According to DFT-PBEsol, ScIrRhGa (F-43m) (in the ScIrCoGa lattice) has an electronic DOS in a window of about ±0.2 eV centered on the Fermi energy of 0.119 states/eV per atom.
According to DFT-r2SCAN, alpha-TiAu has an electronic DOS in a window of about ±0.2 eV centered on the Fermi energy of 0.496 states/eV per atom, an average Fermi velocity of 4.342 10⁵ m/s, an intraband plasma frequency ω<sub>p</sub> (isotropic average) of 4.077 eV, a basal-plane Drude plasma energy ħω_p of 4.516 eV, a c-axis Drude plasma frequency of 3.011 eV and a directionally averaged resistivity–mean free path product of 14.07 10⁻¹⁶ Ω m².
At the DFT-r2SCAN level, SrAuZn2Ga (Imm2) shows an electronic DOS in a window of about ±0.2 eV centered on the Fermi energy of 0.454 states/eV per atom, an intraband plasma frequency ω<sub>p</sub> (isotropic average) of 5.567 eV and a directionally averaged resistivity–mean free path product of 12.74 10⁻¹⁶ Ω m².
At the DFT-PBEsol level, La<sub>2</sub>LiCuZn<sub>4</sub> (Amm2) shows an electronic DOS in a window of about ±0.2 eV centered on the Fermi energy of 0.566 states/eV per atom, a VRH shear modulus G of 23.69 GPa, a polycrystalline Young's modulus (Hill) of 63.06 GPa, a Poisson's ratio (Voigt–Reuss–Hill average) of 0.331, a longitudinal sound velocity v<sub>l</sub> (polycrystalline) of 3.729 km/s and a polycrystalline shear wave velocity of 1.875 km/s.